At the r2SCAN+rVV10 level, triclinic C8H24La2O20P4 (P-1, No. 2) shows a m_h* (DOS) of 15 m₀, a valence band effective density of states N_v at 300 K of 1.4e+21 cm⁻³ and an energy spacing of the two uppermost valence bands of 0.59 eV.

According to r2SCAN+rVV10, monoclinic Al2Se5 (C2/m, No. 12) has a m_h* (DOS) of 0.96 m₀, a valence band effective density of states N_v at 300 K of 2.4e+19 cm⁻³ and an energy spacing of the two uppermost valence bands of 0.51 eV.

According to r2SCAN+rVV10, VSe4Br (C2/c) has a m_h* (DOS) of 1.8 m₀, a valence band effective density of states N_v at 300 K of 5.9e+19 cm⁻³ and an energy spacing of the two uppermost valence bands of 0.09 eV.

At the r2SCAN+rVV10 level, triclinic LiSiH6I (P1, No. 1) shows a m_h* (DOS) of 17 m₀, a valence band effective density of states N_v at 300 K of 1.8e+21 cm⁻³ and an energy spacing of the two uppermost valence bands of 0.00 eV.

According to r2SCAN+rVV10, orthorhombic Ti2PS10 (P2_12_12, No. 18) has a m_h* (DOS) of 6.5 m₀, a valence band effective density of states N_v at 300 K of 4.2e+20 cm⁻³ and an energy spacing of the two uppermost valence bands of 0.00 eV.

At the DFT (r2SCAN) level, orthorhombic YCuGeSe3 (Cmcm, No. 63) shows a m_h* (DOS) of 2.0 m₀, a valence band effective density of states N_v at 300 K of 6.9e+19 cm⁻³ and an energy spacing of the two uppermost valence bands of 0.21 eV.

At the r2SCAN+U+rVV10 level, monoclinic CoInCl6 (C2, No. 5) shows a m_h* (DOS) of 7.2 m₀, a valence band effective density of states N_v at 300 K of 4.8e+20 cm⁻³ and an energy spacing of the two uppermost valence bands of 0.05 eV.

According to r2SCAN+rVV10, monoclinic AgAlP2S6 (C2, No. 5) has a m_h* (DOS) of 1.1 m₀, a valence band effective density of states N_v at 300 K of 3e+19 cm⁻³ and an energy spacing of the two uppermost valence bands of 0.35 eV.

According to r2SCAN+rVV10, Y(OH)2Cl (P21/m) has a m_h* (DOS) of 2.1 m₀, a valence band effective density of states N_v at 300 K of 7.9e+19 cm⁻³ and an energy spacing of the two uppermost valence bands of 0.11 eV.

According to r2SCAN+rVV10, monoclinic Ag2CdP2S6 (C2/c, No. 15) has a m_h* (DOS) of 2.3 m₀, a valence band effective density of states N_v at 300 K of 8.7e+19 cm⁻³ and an energy spacing of the two uppermost valence bands of 0.00 eV.

At the r2SCAN+rVV10 level, AgSnAsSe3 (P21/m) shows a m_h* (DOS) of 1.4 m₀, a valence band effective density of states N_v at 300 K of 4.1e+19 cm⁻³ and an energy spacing of the two uppermost valence bands of 0.23 eV.

At the r2SCAN+rVV10 level, monoclinic SrPb2O2Br2 (C2/m, No. 12) shows a m_h* (DOS) of 7.6 m₀, a valence band effective density of states N_v at 300 K of 5.2e+20 cm⁻³ and an energy spacing of the two uppermost valence bands of 0.35 eV.